compound  symmetry  system  method  remark  result
β-CSi  -  complex of substitutional nitrogen on the carbon site and a missing silicon atom, 3C polytype, charge 0, spin 3/2, about C3v symmetry, nucleus: C with 3 Si at 1.84 Å, with the most spin, mean of 3 alike  r2SCAN on HSE06 geometries  a state with opposed spins is lower; not HSE06's ground state  Voronoi spin population of the atom 0.755 electrons
clean Si(001)-(2×1) with its surface layer replaced by As  -  reaction Al (adatom) + As (top layer) → Al (top layer) + As (adatom) (an adatom's exchange into the top layer), 2.36 nm² surface cell  transition-state theory on HSE06-D3(BJ)//r2SCAN+rVV10  not checked against measurements; a lower path may exist  log10 of the rate constant in s⁻¹ at 400 °C 1.1; log10 of the rate constant in s⁻¹ at 600 °C 3.7; log10 of the rate constant in s⁻¹ at 800 °C 5.3; log10 of the rate constant in s⁻¹ at 1000 °C 6.4
encounter complex of RhCl(CO)₂ and (CH₃)₃CNH₂ in the gas-phase protolysis yielding Rh((CH₃)₃CNH)(CO)₂ and HCl  -  spin singlet  ωB97X-D3(BJ)  -  hydrogen–chlorine distance for the bond that the reaction forms 2.45 angstrom; bond order (Mayer) of the H–Cl bond formed on going from reactants to products 0.06
polar orthorhombic HfO₂  No. 29  substitutional titanium on the hafnium site, total magnetic moment 2 μB for q = +2 and 1 μB for q = +1  HSE06 hybrid DFT  the same atoms are lower as another defect; from an extrapolated curve; such barriers missed their lab check, and real ones can be far lower  E_b (Marcus), hole capture, q = +1 0.13 eV
isolated Pt adatom at a close-packed step edge of Cu(100)  -  -  RPBE  the same calculation in r2SCAN+rVV10 missed its lab check on metal adatoms  adatom adsorption energy at the lower step edge, referenced to the isolated atom (negative if bound) -4.764 eV
baddeleyite (O₂Zr)  -  substitutional nitrogen on the oxygen site, defect of charge -1 on a 3-coordinated O site, orientation average, excluding phonon scattering by free carriers  PBEsol (partly with r2SCAN force constants) + T-matrix and Boltzmann transport  the same calculation in r2SCAN missed its lab check on dopants that give free carriers; the defect's scattering is probably a little low; the host's anharmonic force constants fit less well than usual  k_L (300 K, defect conc. 1e17 cm⁻³) 10.7 W/mK; phonon thermal conductivity at room temperature and a defect density of 1 × 10¹⁸ cm⁻³ 10.7 W/mK; phonon thermal conductivity at room temperature and a defect density of 1 × 10¹⁹ cm⁻³ 10.7 W/mK; κ_latt(300 K) at a defect concentration of 1×10²⁰ cm⁻³ 10.5 W/mK; κ_L at room temperature with 1 × 10²¹ defects/cm³ 9.10 W/mK
atomic F adsorbed on bare IrO2(110)  -  coverage 0.83 per nm²  rev-vdW-DF2  the thin slab distorts  shortest F-Ir bond length between adsorbate and surface 1.91 angstrom
the Ti adatom on Si/Ti-terminated FeB-type TiSi(001)  -  ideal cut, lowest-energy termination  RPBE + transition-state theory with r2SCAN vibrations  the same calculation in r2SCAN missed its lab check on pure metals' adatoms; its lowest form is Ti on Si's site plus Si adatom; a lower path may exist; uses lower magnetic states in which it wasn't relaxed; this ideal face wouldn't be stable in equilibrium  decimal logarithm of the defect diffusivity in cm²/s for surface migration across [010] at 300 °C -21.4; log10 of the mass-transfer surface diffusivity δ_s·D_s in cm^3/s across [010] at 100 °C, stoichiometric composition -58.9; log10 of the mass-transfer surface diffusivity δ_s·D_s in cm^3/s across [010] at 300 °C, stoichiometric composition -41.4; log10 of the mass-transfer surface diffusivity δ_s·D_s in cm^3/s across [010] at 400 °C, stoichiometric composition -36.6
a Si dangling bond (backed by two Ge and one O) near the interface of HfO2/SiO2 on Si0.75Ge0.25(001) strained to Si  -  0.4 Å into the Si0.75Ge0.25 from interface 4, the lower (001) face of Si0.75Ge0.25 against SiO2, total charge 0, reaction: Si-F + H2O → Si-OH + HF  r2SCAN meta-GGA  one path at one site in one model; not checked against measurements  forward reaction barrier 2.50 eV; barrier height for the reverse reaction 0.41 eV; ΔE = E_final − E_initial 2.09 eV
NiSi₂  -  {100}-microfaceted close-packed step (A step) on the (111) surface, C1 (fluorite), unreconstructed, vicinal plane: (113), terrace: 5.5 Å wide with a complete Si-Ni-Si top layer, step: one layer high and stoichiometric, edge: most stable in PBEsol at the centre of the chemical potential window, lowest coordination number: 5 (Si), site: Si with coordination number 5 within 2.80 Å  GGA-PBEsol  -  outward relaxation perpendicular to the vicinal surface relative to the bulk-terminated position -0.11 angstrom; mean bond strain with respect to the bulk crystal -1.9 %
bond-switching model of amorphous SiO₂ at normal density  -  one Ar atom, guest in the most stable position of one cell, its centre 3.25 Å from the nearest atom of the empty glass, nearest guest–host pair Ar–O at 3.27 Å  r2SCAN+rVV10  not checked against measurements; the glass is a bond-switching model  ΔE_sol (free gas → dissolved state, negative if exothermic) -0.27 eV; ZPE correction to the solution energy 0.01 eV
La3TiBi5  P63/mcm  r2SCAN structure  LAK + Boltzmann transport with a constant mean free path  not checked against measurements; without dispersion, so weakly bound layers or chains may lie too far apart  three-axis average of the transverse orbital MR at a field-mean free path product of 100 T nm 3.6 %; three-axis average of the transverse orbital MR at a field-mean free path product of 1000 T nm 63 %; orbital Δρ_∥/ρ_0 averaged over three axes at Bℓ = 100 T·nm 2.4 %; orbital Δρ_∥/ρ_0 averaged over three axes at Bℓ = 1000 T·nm 35 %
F⁻ production by DEA to gas-phase TaOF₃ with TaOF₂ as the neutral fragment  -  -  r2SCAN-D4//ωB97X-D3(BJ)  not checked against measurements  thermochemical threshold at 0 K 3.30 eV
otherwise H-terminated Si(001)-(2×1) with nonrebonded SB steps  -  reaction Br* + H* → HBr(g) (recombinative desorption) at two neighbouring atoms of a step's edge (Ge-Br and Ge-H), 4.73 nm² surface cell  rev-vdW-DF2//r2SCAN+rVV10  r2SCAN+rVV10 missed its lab check on barriers; a spin crossing wasn't calculated; a state with two lone dangling bonds may have a lower, spin-polarized form; its electronic state is in doubt; the saddle may be that of another motion  effective energy barrier including the desorption step (largest climb from any state to any later state) 2.45 eV
amorphous multicomponent oxide with In, Ga and Zn cations in a mole ratio of 5:1:3  -  O atom (bonded to 3 In and 1 Zn at 2.10 to 2.33 Å), defect-free, melt-quenched sample 4  r2SCAN with semicore states  such values missed their lab check; a learned potential made the glass  NQCC C_Q for ¹⁷O -2.01 MHz
O vacancy with added N near the amorphous HfO₂/amorphous InGaZn₄O₇ interface  -  2.7 Å from interface 1 on the amorphous InGaZn₄O₇ side  TASK  one site in one model; shallow levels aren't counted; includes a wider rearrangement of the stack  equilibrium trap charge state with E_F at E_v of a-InGaZn₄O₇ 3 e; stable charge state at the CBM of amorphous InGaZn₄O₇ -1 e
cyclo[C(CHC)CCHCHCH](ads) + O(ads) → cyclo[C(CHC)CCCHCH](ads) + OH(ads) on Ru(0001)  -  -  rev-vdW-DF2  -  carbon-hydrogen distance in the activated complex (bond being broken) 1.47 angstrom; d(H–O) at the transition state for the incipient bond 1.21 angstrom; magnitude of the imaginary frequency at the transition state in the rigid-slab approximation 1494 cm^-1; net adsorbate charge at the transition state from Bader analysis -1.75 e; ZPE correction to the forward barrier -0.11 eV
uncovered, distorted (100) face of TaN in its cubic phase  -  -  r2SCAN ΔSCF on r2SCAN+rVV10 geometries  its lab check passed, but had no case like this; the thin slab distorts; the surface is metastable, as it has a lower form; its calibration, in a metal, may not carry over  Ta 4f7/2 core-level binding energy of interior atoms in the bulk, relative to E_F and calibrated against one experimental line 24.02 eV
gas-phase ion-pair formation e⁻ + SiMe3(NHMe) → SiMe3⁻ + NHMe⁺ (rearranged) + e⁻  -  -  CCSD(T)//ωB97X-D3(BJ)  not checked against measurements  thermochemical threshold at 0 K 9.42 eV
amorphous Al₂O₃ with 7.2 OH/nm²  -  MoCl5 adsorbed on a full inhibitor layer of pivalic acid (bound by tBuCOOH + OH* → C5H9O2* + H2O; 3.6 per nm²), 1.11 nm² surface unit cell, gas-phase pressure of 10 Pa  transition-state theory on optB88-vdW//r2SCAN+rVV10  not checked against measurements; one patch of a glass that a learned potential made; the slab has a lower form; with estimated vibrations  log10 θ_mol,eq (fractional, non-reactive) at 400 °C -9.3
amorphous In₂O₃ (a-In₂O₃)  -  O atom (bonded to 4 In; 3.23 Å from the defect) at an O vacancy (charge +2; the missing O was bonded to 4 In; nearest metals In at 2.1 Å, In at 2.2 Å, In at 2.3 Å, In at 2.7 Å and In at 3.5 Å)  HSE06 on r2SCAN geometries  such values missed their lab check; a learned potential made the glass; the structure isn't a minimum in HSE06; includes a lasting rearrangement of the glass; the sign means little, as η is near 1  NQCC C_Q for ¹⁷O 2.63 MHz
clean monoclinic WO₃(001)  -  ordered monolayer of the phosphonic acid C4H11O3P (R-PO(OH)2 → RPO3H* + H*, R = butyl, H* on a surface anion), Γ = 1.84 molecules nm⁻², 1/cell  optB88-vdW on rev-vdW-DF2 geometries  this kind of calculation missed its lab check; such changes were mostly too negative; protons moved, so the layer isn't quite the equation's product  work function change upon coating (vacuum level shift, no band bending) -1.19 eV
the gas-phase dissociation GaMe2(OAc) → GaMe2 + OAc  -  -  B2GP-PLYP-D3(BJ)//ωB97X-D3(BJ)  not checked against measurements  bond dissociation energy (BDE) at 0 K 5.03 eV
tetragonal AlN₂Ti  No. 141  hydrogen at an interstitial site, competing low-energy geometry, H–N coordination number 1, d(H–nearest ideal N site) = 1.00 Å  r2SCAN meta-GGA  -  H Bader charge 0.24 e; hydrogen atomic volume V from Bader partitioning 1.8 Å^3